Sc4Fe4Si3Ge (space group Pm) | PET-OMat-S (machine-learned potential) | bulk modulus: 133 GPa
ordered Cu3Si0.5Ge0.5 (space group P2_1/m), superlattice with a 2 + 2 repeat | DFT-PBEsol | cell volume per atom: 12.0 Å³/atom
PuSn2 (space group P6/mmm) | r2SCAN-L | theoretical band gap E_g: 0.00 eV
Ti2CoSb (space group P2_1/m) | PET-OMat-S (machine-learned potential) | cell volume per atom: 17.2 Å³/atom
Mg2C3 (space group C2/m) | HSE06+BSE | ground-state direct-exciton binding energy: 0.287 eV | optical gap (lowest bright exciton): 2.809 eV | reflectance at 589 nm: 23.96 % | real part of the complex refractive index at 589 nm: 2.918
ScAuCd (space group P4/mmm) | DFT (LDA) (remark: doubtful: it includes the strain energy of another functional's geometry) | formation energy: -0.54 eV/atom
In2Au4BiSb (space group Amm2), superlattice with a 1 + 1 repeat | DFT-r2SCAN | average bond length from Bi to its 5 closest atoms: 2.977 angstrom
YZn2AlGa (space group Pma2), 2 + 2 superlattice | DFT-PBEsol | formation energy: -0.43 eV/atom